Simulation summary

formula	space group	method	remark	E_mix (ref. La2SiBr2 and La2GeBr2, both R-3m) [meV per atom]
monoclinic La4SiGeBr4	P2/m	HSE06+D3(BJ)	doubtful: it includes the strain energy of another functional's geometry	-0.024